First-principles data

crystal & system & theory & remark & result \\
\hline
amorphous HfO$_{2}$ surface with an OH density of 6.7 nm⁻² & reaction MoCl5 → MoCl4* + Cl* at a full inhibitor layer of (dimethylamino)trimethylsilane (bound by SiMe3(NMe2) + H* → SiC3H9* + C2H7N; 2.5 per nm²), 1.19 nm² periodic slab, gas held at 10 Pa & transition-state theory on optB88-vdW//r²SCAN+rVV10 & not checked against measurements; one patch of a glass that a learned potential made; with estimated vibrations & log k (base 10, k in s⁻¹) for the surface reaction from the adsorbed state at 400 °C 1.5 \\
β-Si$_{3}$N$_{4}$(0001) slab carrying 6.0 OH and 6.0 NH surface groups per nm² & reaction N-H* + Hf(NMe2)4 → N-Hf(NMe2)3* + HNMe2 (Hf(NMe2)4 = tetrakis(dimethylamido)hafnium) at a full inhibitor layer of (dimethylamino)trimethylsilane (bound by SiMe3(NMe2) + H* → SiC3H9* + C2H7N; 2.0 per nm²), 1.50 nm² periodic slab, gas held at 10 Pa & transition-state theory on rev-vdW-DF2//r²SCAN+rVV10 & not checked against measurements; from a constrained structure, not a true saddle; the slab has a lower form; with estimated vibrations & log k (base 10, k in s⁻¹) for the surface reaction from the adsorbed state at 250 °C -45.9 \\
amorphous SiO2 with 4.1 OH per nm² & reaction [CH3O3S]* + MoO2Cl2 → Cl* + [CH3O3S]MoO2Cl at a full inhibitor layer of methanesulfonic acid (bound by MeSO3H + OH* → CH3SO3* + H2O; 3.4 per nm²), less one molecule per cell,, 1.45 nm² cell, gas at 10 Pa & transition-state theory on HSE06-D3(BJ)//r²SCAN+rVV10 & not checked against measurements; one patch of a glass that a learned potential made; the slab has a lower form; with estimated vibrations & log k (base 10, k in s⁻¹) for the surface reaction from the adsorbed state at 400 °C -0.3 \\
amorphous Al$_{2}$O$_{3}$ surface with an OH density of 7.2 nm⁻² & reaction [C2H2N3]H* + MoCl5 → [C2H2N3]MoCl4* + HCl at a full inhibitor layer of 1,2,4-triazole (bound by triazole + OH* → C2H2N3* + H2O; 2.7 per nm²), 1.11 nm² periodic slab, gas held at 10 Pa & transition-state theory on optB88-vdW//r²SCAN+rVV10 & not checked against measurements; one patch of a glass that a learned potential made; the slab has a lower form; with estimated vibrations & log k (base 10, k in s⁻¹) for the surface reaction from the adsorbed state at 400 °C -7.4 \\